Al3Ni3Er5Ge4 [Pmmn, orthorhombic] / DFT-r2SCAN / real part of the dielectric function at 633 nm 4.2 / imaginary permittivity ε″ at 633 nm 22